Computed values

With r2SCAN on r2SCAN+rVV10 geometries, we obtain for a free-standing (101)-oriented film of polar orthorhombic HfO2 (Pmn21, 6 cation layers thick) (indexed on a 3.4 × 5.1 × 3.8 Å cell, 1×2 cell, with 1 × (O²⁻ added on the positive face and O²⁻ taken off on the negative face) per 52 Å² cell) (remark: not checked against measurements; includes the effect of the field from its faces' net charge; it may have no barrier to the lower form; only metastable) an excess energy per surface area (mean of both faces, relative to the crystal) of 1.912 J/m² and an energy relative to the bulk monoclinic (P21/c) phase of 644.8 meV per cation.

Calculations on a freestanding (001)-oriented antipolar Pbca Hf0.5Zr0.5O2 thin film with a thickness of 2 cation layers (indices based on a 10.0 × 5.2 × 5.1 Å unit cell, layered Hf/Zr ordering, bare surfaces) with HSE06 on r2SCAN+rVV10 geometries (remark: not checked against measurements; the film left that phase as it relaxed, and what it became depends on the search) yield an excess energy per surface area (mean of both faces, relative to the crystal) of 1.303 J/m², an energy relative to the bulk monoclinic (P21/c) phase of 1123.3 meV per cation and a magnitude of the difference between its faces' vacuum levels of 0.70 eV.

Calculations on a freestanding ZrO2 membrane with (011) faces and 16 cation layers, derived from the polar oIII polymorph (Pca2_1) (without surface passivation, polar axis along [001], surfaces designated by the film's polarization as cut) with PBEsol on r2SCAN+rVV10 geometries (remark: not checked against measurements; the film left that phase as it relaxed, and what it became depends on the search) yield an excess energy per surface area (mean of both faces, relative to the crystal) of 1.334 J/m², an energy relative to the bulk monoclinic (P21/c) phase of 249.2 meV per cation and a vacuum level at the polarization's positive face minus that at its negative face of 0.00 eV.